## CH3 adsorbed on Al-terminated RuAl(100) precovered with 1.9 chd per nm², 1.61 nm² cell, chd: 1,3-cyclohexadiene
optB88-vdW//rev-vdW-DF2 results
remark: the same calculation in rev-vdW-DF2 missed its lab check on clean surfaces
E_ad (negative = bound): -2.43 eV

## monoclinic hafnium oxide (space group P2_1/c, No. 14), Y_Hf-Cu_i pair, in its lowest form at each charge
HSE06 results
remark: the supercell may bias an open shell's anisotropy; not checked against measurements
change in defect formation energy at -1.5% volumetric strain under hydrostatic deformation, charge state +1, Fermi level at the VBM: 249 meV
change in defect formation energy at +1.5% volumetric strain under hydrostatic deformation, charge state +1, Fermi level at the VBM: -259 meV
strain-induced shift in formation energy under -2% in-plane biaxial strain on (001), q = +1, E_F = E_VBM: 495 meV
strain-induced shift in formation energy under +2% in-plane biaxial strain on (001), q = +1, E_F = E_VBM: -489 meV
formation energy change ΔE_form at the VBM for defect charge +1 (uniaxial stress ∥ [100], -1% strain): 106 meV
formation energy change ΔE_form at the VBM for defect charge +1 (uniaxial stress ∥ [100], +1% strain): -112 meV

## monoclinic zirconia (space group P2_1/c, No. 14), La_Zr defect, net spin 1 μB at charge 0 and 0 μB at charge -1
HISS results
remark: the same atoms are lower as another defect; such barriers missed their lab check, and real ones can be far lower
classical electron capture barrier at charge 0 from the configuration coordinate diagram: 1.18 eV
E_b (Marcus), electron capture, q = 0: 1.89 eV

## aqueous cleavage of the Ge-O bond of Ge(GeH3)(OH)2-OGeH3 (a cluster model of germanium's native oxide) by H2O2 (keeping its O-O bond), 3 further explicit waters, etchant at 1 mol/L, associative path
LC-ωPBE-D3(BJ)/SMD//B3LYP-D4 results
remark: this method missed its lab check; in ωB97M-V/SMD it lies below a neighboring minimum, so is no barrier from that side
ΔG_TS1 vs. isolated reactants (Ge–O bond making plus 2 H transfers, T = 25 °C): 78.9 kJ/mol
ΔG of TS2 vs. separated reactants (H transfer, 25 °C): 77.8 kJ/mol
ΔG‡ for Ge-O bond cleavage via TS3 measured from the separated reactants at 25 °C: 49.9 kJ/mol

## S/TiN(100) with 8.4 S atoms nm⁻² adsorbed on the originally clean surface, 0.71 nm² cell
r2SCAN+rVV10 results
remark: a rebuilt layer, which a real surface needn't reach; the slab may be too thin
mean Bader charge of added S bonded to 3 Ti: -0.91 e
mean S-Ti bond length for added S bonded to 3 Ti: 2.433 Å

## 4H-silicon carbide (space group P6_3mc, No. 186), pair made of vanadium substituting for silicon and a fluorine interstitial defect, 4H polytype, charge +1, spin 1/2, on the quasi-cubic site of Si, about C1 symmetry, nucleus: C with 4 Si at 1.96 to 1.98 Å and 1 V at 2.14 Å, 2.14 Å from the atom with the most spin
DD-PBE0 on HSE06 geometries results
¹³C Fermi contact term a: -5.64 MHz
dipolar part of the ¹³C hyperfine interaction, (A∥ − A_iso)/2: 4.01 MHz
Voronoi spin population of the atom: 0.037 electrons

## reactant complex of the gas-phase abstraction TiCpCl3 + SiCl3 → TiCpCl2 + SiCl4, doublet
PW6B95-D3(BJ)//ωB97X-D3(BJ) results
remark: not checked against measurements
ΔH(298 K) relative to separated reactants: -24.0 kJ/mol

## gas-phase ligand-exchange reaction WBr5 + AlH(CH3)2 → WHBr4 + Al(CH3)2Br
ωB97X-D3(BJ) results
molar reaction entropy Δ_rS at T = 298 K and p = 1 bar: 9.8 J/(mol K)
ΔZPE of reaction: 6.1 kJ/mol

## Ti5Si3 (pentatitanium trisilicide) (space group P6_3/mcm, No. 193), magnesium diffusing by the vacancy mechanism, on Ti's site, paired with a vacancy of Ti
RPBE on r2SCAN geometries results
remark: the same calculation in r2SCAN missed its lab check; a structure wasn't relaxed in its final electronic state
diffusion activation energy at constant vacancy concentration: 2.47 eV

## C (carbon) (space group Fd-3m, No. 227), N_C-Si_C pair, charge 0, spin 1/2, about Cs symmetry, nucleus: C with 4 C at 1.53 to 1.54 Å, 3.72 Å from the atom with the most spin, mean of 2 alike
r2SCAN on HSE06 geometries results
remark: in a test radical the isotropic part was over 25% off the all-electron value
¹³C Fermi contact term a: 14.3 MHz
dipolar part of the ¹³C hyperfine interaction, (A∥ − A_iso)/2: 1.29 MHz

## CH3CH(CH3)OH(a) → CH3CH(CH2)OH(a) + H(a) on the Ru(0001) surface with a preadsorbed oxygen density of 9.8 atoms/nm², 1.02 nm² cell
harmonic transition-state theory on r2SCAN+rVV10//rev-vdW-DF2 results
remark: the same calculation in rev-vdW-DF2 missed its lab check on clean surfaces' barriers; the barrier may be too high, as the path starts above the reactants' lowest state; any barrier to entering the layer is left out; may be too fast, as any rise to the separated fragments isn't counted
log10 of the unblocked reaction probability per gas-surface encounter at 300 °C (no blocking by the layer): -0.3

## first transition state in the aqueous cleavage of the Si-O bond of Si(NH2)3-OSiH3 (a cluster model of silicon oxynitride) by H3PO4 with H3O⁺, 3 further explicit waters, etchant at 1 mol/L, its parts already together, associative path; at this point: Si-O forms
ωB97M-V/SMD//B3LYP-D4 results
Wiberg bond index of the Si–O bond to the leaving group: 0.82
IAO-derived charge of the silicon center: 1.89 e
charge of the departing O atom in the intrinsic atomic orbital basis: -0.99 e
Wiberg index of the developing Si···O bond: 0.05

## A-lanthanum oxide, Al_La-F_O pair, charge +1, at a 6-fold site of O, Cs symmetry, local vibrational mode: the highest of 4, mainly a stretch of O-Al
r²SCAN results
remark: its lab check passed, but had no case like this
harmonic wavenumber: 672 cm⁻¹
vibrational wavenumber in the harmonic approximation using a cell with 70 sites and a single k point: 675 cm⁻¹
¹⁸O-labelled mode wavenumber in the harmonic approximation (label replacing one ¹⁶O at 1.80 Å from the Al of the defect): 666 cm⁻¹

## amorphous In-Ga-Zn oxide (In:Ga:Zn = 3:1:1), O atom (bonded to 3 In and 1 Zn; 3.16 Å from the defect) at interstitial H (charge -1; as H on metal; nearest metals Zn at 1.6 Å, In at 2.3 Å, In at 2.6 Å, Zn at 3.7 Å and Ga at 3.7 Å)
r²SCAN results
remark: such values missed their lab check; a learned potential made the glass; usually not the lowest form at this charge; includes a lasting rearrangement of the glass
NQCC C_Q for ¹⁷O: 0.94 MHz
electric-field-gradient (EFG) asymmetry η: 0.67

## the aqueous reaction H3PO4 + Ge(OH)(OGeH3)3 → P(O)(OH)2(OGe(OH)(OGeH3)2) + GeH3(OH), undissociated molecules at 1 mol/L in pure water, no explicit solvent
PBE0-D3(BJ)/SMD//B3LYP-D4 results
remark: checked against only a few measurements
G(products) − G(reactants) at 25 °C: -7.7 kJ/mol

## amorphous Ga2O3, O atom (bonded to 3 Ga; 2.09 Å from the defect) at an O vacancy (charge 0; the missing O was bonded to 4 Ga; nearest metals Ga at 2.0 Å, Ga at 2.1 Å, Ga at 2.3 Å, Ga at 2.3 Å and Ga at 3.1 Å)
HSE06 on r2SCAN geometries results
remark: such values missed their lab check; a learned potential made the glass
NQCC C_Q for ¹⁷O: 5.33 MHz

## zinc-blende InP (space group F-43m), N on P's site next to a vacancy of In, charge -2, spin 1/2, about Cs symmetry, nucleus: P with 3 In at 2.55 to 2.56 Å, with the most spin
r2SCAN on HSE06 geometries results
Voronoi spin population of the atom: 0.720 electrons

## amorphous gallium-zinc oxide (1:2 Ga:Zn), Zn atom (with a share of the trapped electrons; neighbours O at 1.94 and 1.97 Å; nearest metal Zn at 2.37 Å; 2.89 Å from the defect) at interstitial H (charge -1; as a hydroxyl; nearest metals Ga at 2.4 Å, Zn at 2.4 Å, Zn at 2.5 Å, Zn at 2.6 Å and Zn at 2.7 Å)
LAK on r2SCAN geometries results
remark: such values missed their lab check; a learned potential made the glass; metals trap two of the electrons, and in HSE06 such forms are almost never as stable as charge +1
electric quadrupole interaction constant C_Q(⁶⁷Zn): 43.8 MHz
electric-field-gradient (EFG) asymmetry η: 0.46

## amorphous In-Ga-Zn-O (In:Ga:Zn = 1:1:4), O atom (bonded to 1 In, 1 Ga and 1 Zn; to 1 In, 2 Ga and 1 Zn without the defect; 2.95 Å from the defect) at interstitial H (charge +1; as a hydroxyl; nearest metals Zn at 2.4 Å, Ga at 2.4 Å, Zn at 2.6 Å, In at 2.7 Å and Ga at 3.3 Å)
HSE06 on r2SCAN geometries results
remark: such values missed their lab check; a learned potential made the glass; includes a lasting rearrangement of the glass
NQCC C_Q for ¹⁷O: 4.51 MHz

## PbF2 (β polymorph), (111) surface, reaction PbI* + F* + HI(g) → PbI2* + HF(g) at a top Pb atom (originally bonded to 7 F), 1.35 nm² cell
RPBE//r2SCAN+rVV10 results
remark: not checked against measurements; may include a rearrangement of the surface
ΔE_uptake of the ligand: -0.34 eV

## an O vacancy near the interface of Al2O3 on In0.5Ga0.5As(110), 4.2 Å into the amorphous Al2O3 from interface 2, the lower (110) face of In0.5Ga0.5As against Al2O3, at a site bonded to 3 Al
r²SCAN results
remark: one site in one model; one charge is only metastable; the same calculation in HSE06 missed its lab check
(+1/0) charge transition level above the VBM of In0.5Ga0.5As: 0.30 eV

## reaction Cu(acac)2* + H* → Cu(acac)* + Hacac* on Al/Cu-terminated η2-CuAl(001) (axes b < c < a), Hacac: acetylacetone (enol), acac: acetylacetonate
harmonic transition-state theory on optB88-vdW//rev-vdW-DF2 results
remark: the same calculation in rev-vdW-DF2 missed its lab check on barriers; the path's real top is probably higher; only an estimate, as no saddle converged
200 °C forward rate constant per site at unit coverages, log10(k/s⁻¹): -4.7
300 °C forward rate constant per site at unit coverages, log10(k/s⁻¹): -1.8
400 °C forward rate constant per site at unit coverages, log10(k/s⁻¹): 0.3
log₁₀(k_−1/s⁻¹), reverse step, per site with θ = 1 for each reacting adsorbate, T = 300 °C: -4.9

## hexagonal gallium nitride, Li_Ga-F_i pair, charge -2, spin 1/2, about Cs symmetry, nucleus: Li with 1 F at 1.76 Å and 3 N at 2.01 to 2.06 Å, part of the defect, 2.87 Å from the atom with the most spin
r2SCAN on HSE06 geometries results
contact hyperfine coupling to the lithium-7 nucleus: -1.09 MHz
lithium-7 axial hyperfine parameter (A∥ − a_iso)/2: 1.28 MHz
⁷Li quadrupolar coupling constant C_Q: -0.30 MHz
Voronoi spin population of the atom: 0.001 electrons

## polar orthorhombic (Pca21) Hf0.75Zr0.25O2 with Sc on 12.5% of the cation sites and compensating vacancies on 3.12% of the O sites, stress-free, one quasi-random Hf21Zr7Sc4O62 cell, uniform polarization reversal through the tetragonal structure
r2SCAN+rVV10 results
remark: not checked against measurements
polarization reversal barrier: 27.6 meV per formula unit
E_reversed − E_initial (dopants fixed in place): 6.5 meV per formula unit
spontaneous polarization P_s (half the switched charge along c): 42.3 μC cm⁻²